Crystal	Space group	Functional	Hyperbolic spectral bandwidth Δ(ħω) [eV]	Average interband ε₂ between 800 and 2500 nm
PaPuGa6	P-6m2	r2SCAN	0.00	49
SrPt3As	I4mm	r2SCAN	0.00	33
Sr2Ni4InAs3	P-4m2	r2SCAN	0.00	25
La2Cu5Ga	Cmcm	r2SCAN	0.00	46
Mg5Cu4Ag	P4/mmm	r2SCAN	0.00	17
Hf2ZrCoCu2Al3	Amm2	r2SCAN	0.00	34
Mg4Ir2InGe	P-6m2	r2SCAN	0.00	19
LaNiRu	Imma	r2SCAN	0.00	49
Ca2PtAu3Sn4	P-4m2	r2SCAN	0.00	29
SrMg2Ir	Cmcm	r2SCAN	0.00	27
Mg2Ni3In2	R-3m	r2SCAN	0.00	36
SrCu3Ag2	P6/mmm	r2SCAN	0.00	29
Sr2Mg3	Cmce	r2SCAN	0.00	35
Ca2Ni4Ge3Sb	P-4m2	r2SCAN	0.10	37
MgTi	P4/nmm	r2SCAN	0.00	42
ScCuZn2	Cmcm	r2SCAN	0.00	38
Ca2ScZn3	Cmmm	r2SCAN	0.00	24
Zr2TaAg	Pmmm	r2SCAN	0.00	45
Ti10RhSb5	I422	r2SCAN	0.00	45
Ba2CaPt4In3	P-4m2	r2SCAN	0.00	32
Sn5AsTe4	I4/mmm	r2SCAN+rVV10	0.00	28
YNi2Ga2	I4/mmm	r2SCAN	0.00	33
Ba2MgPd2	C2/m	r2SCAN	0.00	28
CaNiAl	Pbcm	r2SCAN	0.00	35